crystal, space group, case, functional, density of states within about 0.4 eV of the Fermi level [states/eV per atom]
Nb5As4, I4/m, "W substituting for Nb (W_Nb) (12-fold site), 1-in-15 replacement", r²SCAN, 0.393
Pt8GaCu7, P2/m, far configuration, sX-LDA, 0.270